SnNb2O6 (C2/c) was studied in r2SCAN meta-GGA, where its electronic dielectric permittivity ε$_{el}$ (r2SCAN meta-GGA) equals 6.22.

Na2BeSnS4 (I-4) was studied in HSE06 hybrid DFT, where its magnetic moment per atom equals 0.0 Bohr magnetons per atom.

Within r2SCAN+rVV10, InScTe$_3$ (Pnma, orthorhombic) is found to have a volume per atom of 33 Å^3/atom.

Within HSE06 hybrid DFT, Ca4SnS5 (I4/mmm) is found to have a calculated minimum direct band gap of 0.76 eV, a density of 3.11 g cm⁻³ and a decomposition energy ΔE$_d$ (compound minus competing phases) of 26 meV per atom.

Pt2S3 (R-3m) was studied in optB86b-vdW, where its volume per atom equals 18 Å^3/atom.

A (107) slab of Pd$_4$Pr$_3$Ge$_4$ (Immm, orthorhombic) was studied in r2SCAN meta-GGA, where its electron work function equals 3.8 eV.

Within r2SCAN meta-GGA, Hf3C2O (C2/m) is found to have an E$_{form}$ of -1.7 eV/atom.

Within rev-vdW-DF2, Ga$_2$Mg$_2$S$_5$ (P$\bar{3}$m1, trigonal) is found to have a calculated minimum direct band gap of 1.19 eV.

Within r2SCAN+rVV10, Sn$_3$S$_2$Br$_2$ (C2/m, monoclinic) is found to have a volume per atom of 28 Å^3/atom.

Within r2SCAN meta-GGA, GaBe$_2$CuS$_4$ (I$\bar{4}$2m, tetragonal) is found to have an electronic dielectric permittivity ε$_{el}$ (r2SCAN meta-GGA) of 5.99.

Within Boltzmann equation in r2SCAN, brownmillerite-type Al$_2$Ca$_2$O$_5$ is found to have a coherence fraction κ$_C$/(κ$_P$ + κ$_C$) at 300 K from r2SCAN BTE calculations of 16.13 %, a lattice thermal conductivity anisotropy ratio κ$_{max}$/κ$_{min}$ at 300 K (BTE, r2SCAN) of 1.33, a κ$_{lat}$ along the lowest-conductivity axis (T = 300 K, BTE, r²SCAN) of 4.67 W m-1 K-1, a mean fractional phonon linewidth ⟨Γ/ω⟩ at T = 300 K from r²SCAN of 3.3 % and a directionally averaged lattice thermal conductivity κ$_L$ at 300 K from the r2SCAN phonon BTE of 5.46 W m-1 K-1.

Within r2SCAN meta-GGA, Zn$_2$Y$_5$ (C2/c, monoclinic) is found to have a modulus of rigidity (G) of 15 GPa and a Young's modulus of 40 GPa.